Computed values

Calculations on Cr substituting for Fe (next to 8 Fe) in Fe3Al [Fm-3m] (1 in 24) with r2SCAN (remark: doubtful) yield a density of states within about 0.4 eV of the Fermi level of 0.836 states/eV per atom, a spin polarisation near the Fermi level of -56.84 %, a net spin moment of the cell of 52.96 μB and a largest spin moment on one atom of 2.773 μB.

With HISS, we obtain for TaRh3 intermetallic [P63/mmc, no. 194] a density of states within about 0.2 eV of the Fermi level of 0.483 states/eV per atom.

Calculations on a (110) slab of RhPt2Ni2Al5 intermetallic [P4/mmm, no. 123] (8.3 Å slab) with PET-OMat-S (machine-learned potential) yield a surface energy of 1.3 J/m².

With GAM, we obtain for Ba2Zn2PAsO [Cm, no. 8] a mean electron mass of 0.33 electron masses.

With PBEsol, we obtain for a (001) thin film of Mo (~8 Å thick) a calculated band gap of 0.0 eV.

With r2SCAN, we obtain for Lu substituting for Ba in Ba2RuN2 [I4/mmm] (1 in 10) a lattice constant a of 4.162 Å, a lattice constant c of 12.60 Å, a mean distance from the doped site to its 5 nearest neighbours of 2.328 Å and a change in volume per atom of -3.842 %.

Calculations on neutral Va_Mo (site 3 of 4) in Mo4SSe5Te2 [P3m1, no. 156] (supercell of 36 atoms) with HSE06+D3(BJ) (remark: doubtful) yield a net spin moment of the cell of 0.500 μB and a largest spin moment on one atom of 0.074 μB.

With HSE06, we obtain for neutral Va_Ti in titanium tantalum germanide (Ti2TaGe2) [P4/mbm, no. 127] (30-atom host supercell, chemical potentials taken from the elemental phases) (remark: doubtful: it includes the strain energy of another functional's geometry) a defect formation energy of 3.5 eV.

With SevenNet-0 (machine-learned potential), we obtain for a (11-20) slab of YTlSSe [P63mc, no. 186] (10.1 Å slab) a surface energy of 0.5 J/m².

Calculations on Mo_Ti in TiMn2Pt intermetallic [P4/mmm, no. 123] (site fraction 1/8) with TM yield a density of states within about 0.4 eV of the Fermi level of 1.073 states/eV per atom, a spin polarisation near the Fermi level of 0.59 %, a net spin moment of the cell of 2.421 μB and a largest spin moment on one atom of 3.207 μB.

With r2SCAN+rVV10, we obtain for MoWVReTe8 [Cm] a hole mass (harmonic mean over directions) of 1.724 m_e and an energy of mixing from Mo2VReTe8 and W2VReTe8 in the Imm2 structure of -0.766 meV/atom.

With PBEsol, we obtain for gold tin antimonide (Au2SnSb) [R3m, no. 160] a bulk modulus of 89 GPa.